At the GFN1-xTB (tight binding) level, Mo2S3Se (P3m1) (+2.4% shear strain between [11-20] and [0001]) (remark: doubtful: it relaxed to a cell whose proportions differ from the given one's by over 8%) shows an electron band mass of 0.81 mₑ. At the DFT-PBE level, cubic Na$_{3}$SbSe$_{4}$ (I$\bar{4}$3m) shows a min. optical phonon freq. at Γ (imag. as negative) of 57.48 cm^-1 and an optical birefringence (extraordinary minus ordinary) of 0.000.